DFT results

formula, symmetry, method, result
Al3IrLa3Sn2, P-62m, r²SCAN, average QTAIM charge of La 1.37 e; average QTAIM charge of Ir -3.37 e; average QTAIM charge of Al 0.80 e; average QTAIM charge of Sn -1.56 e
Cs2P2S6, Immm, r2SCAN+rVV10, electron effective mass me* along the c direction 0.79 m_0; electron effective mass along a 1.1 m_0; effective electron mass in the b direction 4.6 m_0
SbScSe, P4/nmm, r²SCAN, number of electrons in occupied 4p states per Se atom 4.7; occupied Se 4p band center relative to the Fermi level -4.58 eV
BrF5Hg, C2/c, r2SCAN+rVV10 shifted to the HSE06 gap, refractive index for 589 nm light polarised at an angle of 30° to the a-axis 1.62; b-axis refractive index at 589 nm 1.96; refractive index at 589 nm at 34° to the c axis 2.08